Computed values

freestanding (100)-oriented rutile SnO<sub>2</sub> (P42/mnm) film 6 cation layers thick, 2×1 slab, coverage of 2 HCl per 30 Å² on each face; r²SCAN+rVV10 (remark: not checked against measurements); mean bond length in cation layer 1 (counted from the surface, mean of both faces) 2.127 Å; mean bond length in cation layer 2 (counted from the surface, mean of both faces) 2.063 Å; mean bond length in cation layer 3 (counted from the surface, mean of both faces) 2.062 Å
adsorbate-free, TiO<sub>2</sub>-terminated (001) slab of tetragonal SrTiO<sub>3</sub>, etch step Cl2(g) → Cl (on 1 O and 1 Ti) + Cl (on 1 Ti) (Cl2 breaking its Cl-Cl bond), in-plane supercell area: 1.21 nm2; r²SCAN+rVV10 (remark: not checked against measurements; a lower path may exist); activation barrier (from the adsorbed state) 0.31 eV; transition-state energy (relative to the separated reactants) -0.36 eV; reverse barrier 0.84 eV